crystal	space group	case	theory	remark	result
CaTi2N3 (010) surface	#71	thickness t = 8.3 Å	LDA	-	average DOS within approximately ±0.2 eV of the Fermi level 0.340 states/eV per atom
AgCu4Al3 (11-20) surface	#156	thickness t = 4.1 Å	vdW-DF2	-	average DOS within approximately ±0.2 eV of the Fermi level 0.428 states/eV per atom
TaV2N (001) surface	#12	thickness t = 5.6 Å	AM05	-	average DOS within approximately ±0.2 eV of the Fermi level 0.961 states/eV per atom; near-E_F spin polarization -2.83 %; maximum local spin moment 1.379 μ_B
Pd5Au	C2/m	(010) surface, 16.6 Å film	r2SCAN	doubtful	average DOS within approximately ±0.2 eV of the Fermi level 1.859 states/eV per atom
TaPt2	#71	-	HSE06	-	average DOS within approximately ±0.2 eV of the Fermi level 0.422 states/eV per atom; average v_F 7.401 10⁵ m/s
Sc2NiIn2Sn4	#65	-	r2SCAN+rVV10	-	average DOS within approximately ±0.2 eV of the Fermi level 0.499 states/eV per atom
Ti2Ir3Sn2 (11-20) surface	#160	thickness t = 4.4 Å	PBEsol	-	average DOS within approximately ±0.2 eV of the Fermi level 0.867 states/eV per atom
ZrNi2Sn (110) surface	#225	thickness t = 11.0 Å	BEEF-vdW	-	average DOS within approximately ±0.2 eV of the Fermi level 0.804 states/eV per atom
BaNiSnGe2	#107	-	BEEF-vdW	-	average DOS within approximately ±0.2 eV of the Fermi level 0.403 states/eV per atom
Co4PdNi	Amm2	-	r2SCAN	-	average DOS within approximately ±0.2 eV of the Fermi level 0.843 states/eV per atom; near-E_F spin polarization -68.78 %; maximum local spin moment 1.926 μ_B
CaY4Pt5	-	(101)-oriented slab, ~10 Å thick ({510} of the parent cubic lattice), outermost Pt replaced by Au	BLYP	-	average DOS within approximately ±0.2 eV of the Fermi level 0.559 states/eV per atom
HfTiC2	-	(100)-oriented slab, ~10 Å thick ({110} of the parent cubic lattice), outermost Ti replaced by Cr	r2SCAN	-	average DOS within approximately ±0.2 eV of the Fermi level 0.254 states/eV per atom; near-E_F spin polarization 41.79 %; maximum local spin moment 2.484 μ_B
MnIr2Al4	-	(0001)-oriented slab, about 13 Å thick, orientation given in the ordered crystal's axes, with tin in place of the outermost aluminum	r2SCAN+SOC	-	average DOS within approximately ±0.2 eV of the Fermi level 0.458 states/eV per atom; maximum local spin moment 3.498 μ_B; largest orbital moment magnitude on any atom 0.020 μ_B
Sr2PtI	#11	-	TM	-	average DOS within approximately ±0.2 eV of the Fermi level 0.427 states/eV per atom
Ga3NAsSb (100) surface	#44	thickness t = 7.5 Å	LDA	-	average DOS within approximately ±0.2 eV of the Fermi level 0.137 states/eV per atom
CoNi3	P4/mmm	(110) surface, 5.2 Å film	r2SCAN	-	average DOS within approximately ±0.2 eV of the Fermi level 1.152 states/eV per atom; near-E_F spin polarization -73.57 %; maximum local spin moment 2.096 μ_B